Calculated properties

Q: What does GAM give for tetragonal GeSc2Te4 (space group I-4m2, No. 119)?
A: The formation energy from the elements is -0.42 eV atom⁻¹.